First-principles data

Compound, Space group, Case, Theory, Remark, Result
Ca3PbF8, P4/mmm, "Bi substituting for Pb, 1 in 4", r2SCAN, doubtful, substitution energy E_sub 2.70 eV
WMoC, R3m, "(11-20) surface plane, 6.0 Å thick", optB88-vdW, -, density of states N(E) averaged over approximately E_F ± 0.2 eV 0.824 states/eV per atom